compound & symmetry & case & observed & theory & calculated band gap [eV] \\
\hline
MgSiO3 & C2/m & +2.25% uniaxial strain along [010], other dimensions held & unstrained MgSiO3 (enstatite, Pbca): band gap = 8.8 eV (300 K, normal-incidence specular reflectance) & HSE06@PBE & 6.0 \\